First-principles data

Nb1 Si4 W1 [C2/m, #12], (100) face, 8.0 Å thick film by PBE (remark: doubtful: it includes the strain energy of another functional's geometry) => surface energy σ 2.10 J/m²
R-Nb2O5 [C2/m], (100) surface, 19.4 Å film by SevenNet-0 (machine-learned potential) => surface energy σ 0.63 J/m²
orthorhombic PtSi [Pnma, #62], (001) face, 11.8 Å thick film by rev-vdW-DF2 (remark: doubtful: it includes the strain energy of another functional's geometry) => surface energy σ 1.78 J/m²
BaAu2PbO4 [C2/m], (010) surface, 9.5 Å film by r2SCAN (remark: doubtful: it includes the strain energy of another functional's geometry) => surface energy σ 0.42 J/m²